DFT results

VMoRu (P4/nmm), (101) surface, 11.5 Å film / rev-vdW-DF2 (remark: doubtful: it includes the strain energy of another functional's geometry) / surface formation energy 3.25 J/m²
orthorhombic TiNbMoCo(100) (#44), 11.1-Å-thick slab / DFT-LDA (remark: doubtful: it includes the strain energy of another functional's geometry) / surface formation energy 2.84 J/m²
tetragonal RuPt₅Pd₄(110) (#123), 3.9-Å-thick slab / GGA-PBEsol / surface formation energy 2.26 J/m²
monoclinic Cu₂InGaSe₂Te₂(100) (#5), 8.8-Å-thick slab / HSE / surface formation energy 0.60 J/m²
monoclinic RbBS₃(001) (#14), 11.2-Å-thick slab / r²SCAN / surface formation energy 0.35 J/m²
PdCuAsO (P4/nmm), (100) surface, 7.8 Å film / GGA-PBEsol / surface formation energy 0.70 J/m²
orthorhombic KCN(001) (#59), 10.5-Å-thick slab / PET-OMAD-S (machine-learned potential) / surface formation energy 0.29 J/m²
monoclinic Mg₂La₈In(001) (#12), 22.8-Å-thick slab / SOGGA (remark: doubtful: it includes the strain energy of another functional's geometry) / surface formation energy 0.99 J/m²
trigonal SrCaAu₂Sn₂(112̄0) (#164), 4.8-Å-thick slab / HSE12s (remark: doubtful: it includes the strain energy of another functional's geometry) / surface formation energy 0.77 J/m²
orthorhombic SrMgZn₂F₈(010) (#65), 3.5-Å-thick slab / HSE / surface formation energy 0.60 J/m²
Ta2RuPt (C2/m), (001) surface, 4.8 Å film / BEEF-vdW (remark: doubtful: it includes the strain energy of another functional's geometry) / surface formation energy 2.07 J/m²
monoclinic Pd₅Se(010) (#12), 4.3-Å-thick slab / HSE (remark: doubtful: it includes the strain energy of another functional's geometry) / surface formation energy 0.93 J/m²
trigonal RbGeVCl₆(112̄0) (#149), 9.8-Å-thick slab / r²SCAN (remark: doubtful: the cell isn't fully relaxed) / surface formation energy 0.11 J/m²
Cs2TlMnCl6 (Fm-3m), (110) surface, 11.2 Å film / GGA-PBEsol / surface formation energy 0.17 J/m²
FeIrPt6 (I4/mmm), (100) surface, 3.9 Å film / PBEsol+SOC / surface formation energy 2.39 J/m²
cubic Ca₆Sn₂O(111) (#225), 22.5-Å-thick slab / SevenNet-l3i5+D3(BJ) (machine-learned potential) / surface formation energy 0.63 J/m²